{"formula": "MgCaSrAs2", "sg": "Cmc21, No. 36", "case": "hole transport", "xc": "HSE06 + spin-orbit coupling", "highest power factor over relaxation time (300 K) [×10¹⁰ W/(m K² s)]": 3.2, "highest power factor over relaxation time (600 K) [×10¹⁰ W/(m K² s)]": 9.3, "highest power factor over relaxation time (900 K) [×10¹⁰ W/(m K² s)]": 19}
{"formula": "BiCa2Ba2SbO", "sg": "I4mm, No. 107", "case": "at 300 K", "xc": "r2SCAN+rVV10", "median speed (heat carriers along the best direction) [km/s]": 1.9, "median lifetime (heat carriers along the best direction) [ps]": 15}
{"formula": "wollastonite (CaSiO3)", "sg": "P-1, No. 2", "xc": "r²SCAN", "strongest infrared line [cm-1]": 954, "strongest infrared line's intensity [km/mol]": 365, "total infrared intensity [km/mol]": 3427, "highest polar longitudinal frequency [cm-1]": 1135}
{"formula": "Ta3Se4", "sg": "P63/m, No. 176", "xc": "r²SCAN", "formation energy [eV/atom]": -0.84}
{"formula": "CaNb2O3(PO4)2", "sg": "C2/c", "case": "at 600 K", "xc": "r²SCAN", "lattice thermal conductivity [W/(m K)]": 2.0, "isotopically pure lattice thermal conductivity [W/(m K)]": 2.0, "lattice thermal conductivity in 100 nm grains [W/(m K)]": 1.9, "lattice thermal diffusivity [mm²/s]": 0.71, "isochoric heat capacity [MJ/(m³ K)]": 2.76, "heat capacity weighted anharmonic linewidth percent of frequency": 5.7}
{"formula": "potarite (PdHg)", "sg": "P4/mmm", "xc": "r²SCAN", "mean phonon frequency (Pd) [cm-1]": 106, "mean phonon frequency (Hg) [cm-1]": 87}
{"formula": "Sc4Sr3O9", "sg": "R3, No. 146", "xc": "r²SCAN", "remark": "signs depend on the cell's orientation", "electrons' part of the Pockels coefficient (r33) [pm/V]": -0.17, "electrons' part of the Pockels coefficient (r11) [pm/V]": 0.21, "electrons' part of the Pockels coefficient (r13) [pm/V]": 0.07, "electrons' part of the Pockels coefficient (r22) [pm/V]": 0.08, "electrons' part of the Pockels coefficient (r41) [pm/V]": 0.00, "electrons' part of the Pockels coefficient (r51) [pm/V]": 0.07}
{"formula": "marcasite-type FeSe2", "case": "at 300 K", "xc": "r²SCAN", "cubic forces at classical thermal displacements percent of harmonic": 11, "four phonon percent of heat carrying phonons scattering": 5, "tunnelling percent of conductivity": 0.00}